First-principles data

rhombohedral ScInS2 (space group R-3m, no. 166), temperature: 600, bands: hse06, carriers: holes, doping: 19; perturbation theory (r2SCAN); high-frequency dielectric constant ε_∞ used in the AMSET calculation 9.5
triclinic silicon sesquitelluride (space group P1, no. 1), temperature: 600, bands: hse06, carriers: electrons, doping: 19; perturbation theory (r2SCAN); high-frequency dielectric constant ε_∞ used in the AMSET calculation 7.1
rhombohedral Ba2SrNi3O9 (space group R-3c, no. 167), temperature: 600, bands: hse06, carriers: electrons, doping: 19; perturbation theory (r2SCAN+U); high-frequency dielectric constant ε_∞ used in the AMSET calculation 8.4
monoclinic ordered Sn0.5Ge0.5Te (space group Cm, no. 8), temperature: 900, bands: hse06, carriers: holes, doping: 19; perturbation theory (r2SCAN); high-frequency dielectric constant ε_∞ used in the AMSET calculation 31.8
PtI2 (space group Pnnm), temperature: 900, bands: hse06, carriers: electrons, doping: 19; perturbation theory (r2SCAN); high-frequency dielectric constant ε_∞ used in the AMSET calculation 5.8
trigonal Cu9Sc5Se12 (space group P31m, no. 157), temperature: 300, bands: hse06, carriers: electrons, doping: 19; perturbation theory (r2SCAN); high-frequency dielectric constant ε_∞ used in the AMSET calculation 11.5
tetragonal trizinc diphosphide, temperature: 900, bands: hse06, carriers: holes, doping: 19; perturbation theory (r2SCAN); high-frequency dielectric constant ε_∞ used in the AMSET calculation 11.6
triclinic NaAlSn4Ge (space group P1, no. 1), temperature: 900, bands: hse06, carriers: holes, doping: 19; perturbation theory (r2SCAN); high-frequency dielectric constant ε_∞ used in the AMSET calculation 16.5
monoclinic KTlIn2TeSe3 (space group P21, no. 4), temperature: 600, bands: hse06, carriers: electrons, doping: 19; perturbation theory (r2SCAN); high-frequency dielectric constant ε_∞ used in the AMSET calculation 7.4
TlBiSe2 (space group R-3m), temperature: 600, bands: hse06, carriers: electrons, doping: 19; perturbation theory (r2SCAN); high-frequency dielectric constant ε_∞ used in the AMSET calculation 16.6
tetragonal AgCuHgSiTe4 (space group I-4, no. 82), temperature: 600, bands: hse06, carriers: holes, doping: 19; perturbation theory (r2SCAN); high-frequency dielectric constant ε_∞ used in the AMSET calculation 12.0
orthorhombic TlCuZrSe3 (space group Cmcm, no. 63), temperature: 600, bands: hse06, carriers: electrons, doping: 19; perturbation theory (r2SCAN); high-frequency dielectric constant ε_∞ used in the AMSET calculation 11.9
rhombohedral Ag2HfO3 (space group R3c, no. 161), temperature: 900, bands: hse06, carriers: electrons, doping: 19; perturbation theory (r2SCAN); high-frequency dielectric constant ε_∞ used in the AMSET calculation 5.3
BaGe2P2 (space group P42mc), temperature: 300, bands: hse06, carriers: holes, doping: 19; perturbation theory (r2SCAN); high-frequency dielectric constant ε_∞ used in the AMSET calculation 10.9
orthorhombic BaSnS3 (space group Pnma, no. 62), temperature: 900, bands: hse06, carriers: holes, doping: 19; perturbation theory (r2SCAN); high-frequency dielectric constant ε_∞ used in the AMSET calculation 6.7
InRhS3 (space group I41/amd), temperature: 600, bands: hse06, carriers: electrons, doping: 19; perturbation theory (r2SCAN); high-frequency dielectric constant ε_∞ used in the AMSET calculation 10.0